lacunar spinel Mo₄GaSe₈, under biaxial strain of +1.6% in the (001) plane, other dimensions fixed | DFT (PBE) (remark: doubtful: the smearing may have much effect on the result) | magnetic moment 0.09 μ_B/atom
Mn₂FePd in P4/mmm, no. 123 | TPSS | magnetic moment 1.98 μ_B/atom
TaCrN₂ in P6̄, no. 174 | r2SCAN+rVV10 | magnetic moment 0.33 μ_B/atom
CoFe₃ in P4/mmm, no. 123 | LAK | magnetic moment 2.45 μ_B/atom; vs expt.: CoFe3 (phase not stated): saturation moment per atom = 2.5 μB (approximate peak value of Fe-Co alloys near this composition)